crystal	symmetry	case	functional	remark	result
amorphous indium gallium zinc oxide with an atomic ratio of In:Ga:Zn = 3:2:1	-	O atom (bonded to 2 In and 1 Ga; 2.46 Å from the defect) at an O vacancy holding one H (charge -1; as H on metal; the missing O was bonded to 3 In; nearest metals In at 1.9 Å, In at 2.0 Å, In at 2.4 Å, In at 3.0 Å and Ga at 3.5 Å)	HSE06 on r²SCAN geometries	such values missed their lab check; a learned potential made the glass; metals trap two of the electrons, and in HSE06 such forms are almost never as stable as charge +1	C_Q (e²qQ/h) of ¹⁷O 6.20 MHz
a regular O atom near the interface of HfO2 on Si(001)	-	0.1 Å into the amorphous HfO2 from interface 2, the lower (001) face of Si against HfO2, total charge +1, reaction: H in a bond of the channel → H on the interface's O	HSE	one path at one site in one model; an end point may not be fully relaxed; more than one step, with one saddle converged; not checked against measurements	Ea (forward) 1.44 eV
HfSiO4	I41/amd	defect pair of an aluminum-on-silicon substitution and antisite silicon on the hafnium sublattice, charge -2, spin 1/2, about C1 symmetry, nucleus: Hf with 8 O at 2.07 to 2.25 Å, 3.15 Å from the atom with the most spin	DD-PBE0 on HSE06 geometries	-	site spin magnetisation (Voronoi-cell integration) 0.002 electrons
bixbyite In2O3	Ia-3	defect pair of a nitrogen-on-oxygen substitution and a zinc-on-indium substitution, S = 1/2 center of charge +3 and roughly C1 symmetry, on the In site coordinated by 6 O at 2.19 Å on average	r²SCAN on HSE06 geometries	-	spin population summed over all In atoms 0.03 electrons; spin population summed over all N atoms 0.57 electrons; spin population summed over all O atoms 0.36 electrons; spin population summed over all Zn atoms 0.03 electrons
clean AlN(10-10) surface with an adsorbed Fe_6 cluster	-	no chemical reaction with the support	GGA-PBEsol	the same calculation in r2SCAN+rVV10 missed its lab check; a larger cell may hold a lower, longer shape; the flat form isn't level	energy of the non-flat (heaped or upright) geometry referenced to the flat-lying geometry 0.18 eV
perovskite SrZrO3 with 2 Bi for Sr and 1 Sr vacancy in 8 formula units	-	lowest arrangement found, stress-free, space group Pm, pseudocubic axes a ≤ b ≤ c	GGA-PBEsol	the same calculation in PBEsol on the r2SCAN+rVV10 structure missed its lab check	aa component of the electronic dielectric tensor 5.16; optical dielectric constant along the b axis 4.86; high-frequency relative permittivity parallel to the c axis 5.01
amorphous Ga2O3	-	O atom (bonded to 3 Ga; 3.73 Å from the defect) at interstitial H (charge -1; as H on metal; nearest metals Ga at 1.6 Å, Ga at 2.8 Å, Ga at 2.9 Å, Ga at 3.0 Å and Ga at 3.2 Å)	HSE06 on r²SCAN geometries	such values missed their lab check; a learned potential made the glass; usually not the lowest form at this charge	C_Q (e²qQ/h) of ¹⁷O 4.18 MHz
InAl3P4	P-43m	interstitial Cu, an ordered alloy, with the pure elements as reservoirs	HSE	a lower state may be missing; not checked against measurements	energy of defect formation with the Fermi level at the gap centre 0.87 eV; thermodynamically stable charge state at EF = E_VBM + Eg/2 1 e; formation energy at the VBM for charge state +1 -0.33 eV
GB diffusion of Ta in the Σ5 (210)[001] symmetric tilt GB of fcc Cu	-	-	r²SCAN	this method missed its lab check; may depend on the cell's width	total activation energy for diffusion along [001] 1.19 eV; minimum activation energy over directions, referenced to bulk diffusion -0.70 eV; activation energy in the easiest direction minus the bulk value, plus the segregation energy -1.25 eV
a shorted capacitor of wurtzite Al0.75Y0.25N (0001) between C-ended TaC(111) electrodes	-	8 cation planes thick, ordered alloy with zigzag chains of the rarer cation, rock-salt TaC strained to fit the film, abrupt single-domain model	TASK on r²SCAN+rVV10 geometries	the same calculation in r2SCAN+rVV10 missed its lab check; the electrode is strained by up to 6.2%; includes any change in the interface's bonding	n-type SBH difference between polarization states (away from minus toward the electrode) -1.06 eV
the reaction Hf(CpH)(NH2)Cl* → Hf(CpH)Cl* + NH2* on Hf/N-terminated HfN(100)	-	-	rev-vdW-DF2	-	length of the breaking Hf-N bond in the transition state 3.19 Å; ν_imag of the transition state (magnitude, slab frozen) 205 cm-1; transition-state net Bader charge of the adsorbate -0.92 e; ZPE correction to Ea,fwd 0.00 eV
ligand redistribution SiHCl3(g) + In(CH3)3(g) → SiHCl2CH3(g) + In(CH3)2Cl(g)	-	-	ωB97X-D3(BJ)	-	Si-C distance (new bond, first product) 1.85 Å; Mayer bond order between the newly bonded Si and C atoms in the first product 1.15; Hirshfeld charge of Si in the first product 0.36 e; newly formed In–Cl bond distance in product 2 2.36 Å; Mayer bond order of the new In-Cl bond in the second product 0.92; In Hirshfeld charge (product 2) 0.62 e
first transition state in the aqueous cleavage of the Ge-Ge bond of Ge(GeH3)(OH)2-GeH3 (a cluster model of germanium) by F⁻	-	1 further explicit water, etchant at 1 mol/L, associative path; at this point: Ge-F forms	B3LYP-D4/C-PCM	-	Ge–Ge distance to the leaving group 2.430 Å; magnitude of the imaginary vibrational frequency 111 cm-1; bond-forming Ge–F distance 2.465 Å; entering group–reaction centre–leaving group angle 75 deg
gallium vacancy near the interface of Al2O3 with the As-terminated (001) surface of In0.5Ga0.5As	-	depth 5.4 Å into In0.5Ga0.5As from interface 1 (top As-terminated In0.5Ga0.5As(001)/Al2O3 interface), bonded to 4 As	HSE	one site in one model; the defect moves or rebonds away from this site; not converged with the cell's size; this method missed its lab check	effective electron correlation energy, U_eff, of the defect in charge state +1 1.16 eV; effective electron correlation energy, U_eff, of the defect in charge state 0 -0.48 eV; effective electron correlation energy, U_eff, of the defect in charge state -1 0.24 eV
gas-phase dissociative electron attachment e⁻ + SiPhCl2 → SiCl2 + Ph⁻	-	-	CCSD(T)//ωB97X-D3(BJ)	not checked against measurements	thermochemical threshold at 0 K 1.36 eV
α-cristobalite SiO2(101) slab terminated by 4.9 single Si–OH groups per nm² of surface	-	etch step (*CH2)(*O)2SiF + H(g) → (*CH2)(*O)SiF• + *OH (H• breaking the Si-O back bond, from the O side; CH2 in place of one of the site's O neighbours), in-plane cell area of 1.63 nm²	rev-vdW-DF2//r²SCAN+rVV10	not checked against measurements	E_rxn (product minus isolated reactants) 0.96 eV